{"compound": "ScAgS2", "space_group": "P3m1, no. 156", "method": "HSE06", "elastic stiffness c33 [GPa]": 120.0, "elastic stiffness c44 [GPa]": 13.92, "Poisson's ratio (Hill)": 0.351, "polycrystalline longitudinal sound velocity [km s⁻¹]": 4.883, "speed of sound (shear waves, polycrystal) [km s⁻¹]": 2.339, "Debye temperature from elastic constants [K]": 283.8}
{"compound": "Sc4Sb2PSe", "space_group": "P4/mmm", "system": "on the lattice of Sc4As2PSe", "method": "PBEsol", "elastic stiffness c33 [GPa]": 313.0, "elastic stiffness c44 [GPa]": 33.29, "Poisson's ratio (Hill)": 0.297, "polycrystalline longitudinal sound velocity [km s⁻¹]": 6.078, "speed of sound (shear waves, polycrystal) [km s⁻¹]": 3.263, "Debye temperature from elastic constants [K]": 404.6}